Calculated properties

Lu3Sb2Te (P63/mmc) / PET-MAD-S 1.6 (machine-learned potential) / K0 66 GPa
Hf3Ir5 (Pbam) / PBEsol / K0 256 GPa
NiPtOCl2 (C2/c) / MACE-MPA-0 (machine-learned potential) (remark: doubtful: it relaxed to a cell whose proportions differ from the given one's by over 8%) / K0 27 GPa
Mo4CoRh (F-43m), on the lattice of Cr4CoRh / PBEsol / K0 652 GPa
Cu2ZnSi2 (C2/m) / r2SCAN / K0 112 GPa
Ti2Si2CrC5 (P3m1) / PET-OMat-S (machine-learned potential) / K0 171 GPa
UBi2 (P4/nmm) / MACE-MPA-0 (machine-learned potential) (remark: not the ground state) / K0 63 GPa
FeCo5Cd2 (I4/mmm) / MACE-MPA-0 (machine-learned potential) / K0 148 GPa
Sc5C (R-3m) / MACE-MPA-0 (machine-learned potential) / K0 58 GPa
Ti2Ag3 (Cmcm) / EAM (force field) / K0 112 GPa
YGeTaO6 (P-31c) / SevenNet-l3i5 (machine-learned potential) / K0 153 GPa
Pd2AuAl (P4/mmm) / SOGGA / K0 187 GPa